| Compound | Symmetry | System | Theory | Remark | Result |
|---|---|---|---|---|---|
| MgSc4Ir2Cu | R-3m | neutral Cu-on-Ir antisite defect, 32-atom host supercell | optB88-vdW | - | density of electronic states g(E) within roughly 0.4 eV on either side of the Fermi level 0.683 states/eV per atom |
| Sc4HfRu | P4/mmm | (110) surface, 6.8 Å film | DFT-r2SCAN | - | specific surface energy 1.5 J/m2 |
| GaB4P5 | R3m | - | r2SCAN+SOC | - | density of electronic states g(E) within roughly 0.4 eV on either side of the Fermi level 0.069 states/eV per atom |
| Ag5Cu2 | C2/m | neutral Ag-on-Cu antisite defect, Cu-rich limit, 35-atom supercell | DFT-r2SCAN | - | ΔEf -0.1 eV |
| Sc3Ru2Pt | P-3m1 | - | DFT-r2SCAN | - | unit-cell parameter a 4.548 Å; unit-cell edge length c 11.11 Å |
| MgCdZn2Se3S | Cm | - | MACE-MPA-0 (machine-learned potential) | - | bulk elastic modulus 50 GPa |
| Sc3AlAs4S16 | I-4 | - | DFT-HSE06 | - | CBM effective mass 0.77 m₀ |
| Ba2Zn2PAsO | Cm | (0 1 0) slab, 4.0-Å-thick slab | DFT-r2SCAN | - | VBM depth below vacuum 3.3 eV |
| Sr5N2S2 | C2/m | (110) surface, 13.4 Å film | DFT-PBEsol | - | specific surface energy 0.7 J/m2 |
| LaTi3O7 | P2_1/m | Cl-on-O substitution (site 5 of 7), sublattice concentration 1/28 | WC | doubtful: it includes the strain energy of another functional's geometry | substitutional energy 3.9 eV |
| TiNb2Si6 | C222 | - | PET-OMat-S (machine-learned potential) | - | ΔEf -0.5 eV atom⁻¹ |
| Nb2VCN2 | P3m1 | F substituting for C (6-fold site), 1 in 8 | DFT-r2SCAN | - | unit-cell parameter a 2.949 Å; unit-cell edge length c 16.25 Å; average distance from the dopant site to its 6 nearest neighbors 2.306 Å; ΔV_atom/V_atom 0.393 % |
| TaSn2 | P6422 | (0001) surface, 12.3 Å film | r2SCAN+SOC | - | density of electronic states g(E) within roughly 0.2 eV on either side of the Fermi level 0.711 states/eV per atom |
| Pb7S5SeTe | Cm | neutral Pb-site vacancy (site 4 of 7), 42-atom host supercell | optPBE-vdW | - | calculated largest Eg near the Fermi energy 0.682 eV; calculated energy separation between the highest filled and lowest empty states 0.000 eV |
| In5GaAs2Sb4 | Pm | Sn-on-Sb substitution (site 4 of 4), sublattice concentration 1/8 | DFT-PBEsol | - | density of electronic states g(E) within roughly 0.4 eV on either side of the Fermi level 0.457 states/eV per atom |
| Pd2Cu7 | P-31m | (11-20) surface, 4.5 Å film | HISS | doubtful | density of electronic states g(E) within roughly 0.2 eV on either side of the Fermi level 0.159 states/eV per atom |
| V11Ru | C2/m | Fe-on-vanadium substitution (site 3 of 5), sublattice concentration 1/22 | BEEF-vdW | - | density of electronic states g(E) within roughly 0.4 eV on either side of the Fermi level 1.198 states/eV per atom |
| RbKTl2Cl4 | P2/m | neutral K-on-Rb antisite, 32-atom cell | DD-PBE0 | - | calculated largest Eg near the Fermi energy 5.927 eV; calculated energy separation between the highest filled and lowest empty states 5.927 eV |
| Pt9Zn2Sn | P4/mmm | Pd substituting for Pt (site 2 of 4), 1 in 18 | MS-PBEl | - | density of electronic states g(E) within roughly 0.4 eV on either side of the Fermi level 0.685 states/eV per atom |
| ordered Sn0.5Ge0.125Si0.375 | R3m | Al-on-Sn substitution (site 1 of 4), sublattice concentration 1/16 | DFT-PBEsol | - | unit-cell parameter a 4.184 Å; unit-cell edge length c 42.39 Å; average distance from the dopant site to its 4 nearest neighbors 2.596 Å; ΔV_atom/V_atom -1.254 % |
| Mg2Zn3Ga4 | Fmmm | - | PET-OMAD-S (machine-learned potential) | without LO-TO splitting | highest phonon wavenumber at q = 0 (without LO–TO splitting) 251 cm-1 |
| NbIrCuAl | F-43m | (1 1 0) slab, 8.7-Å-thick slab | LAK | doubtful: it includes the strain energy of another functional's geometry | specific surface energy 1.9 J/m2 |
| Fe12CoGe3 | Pm-3m | As-on-Ge substitution, sublattice concentration 1/6 | DFT-PBEsol | - | unit-cell parameter a 5.624 Å; average distance from the dopant site to its 8 nearest neighbors 2.411 Å; ΔV_atom/V_atom -0.105 % |
| PtAu4Ag | Cmc2_1 | (0 1 0) slab, 7.4-Å-thick slab | DFT-HSE06 | doubtful: the cells may differ in a second way, such as a distortion that only some of them made, so their differences needn't come from the stated change | density of electronic states g(E) within roughly 0.2 eV on either side of the Fermi level 0.306 states/eV per atom |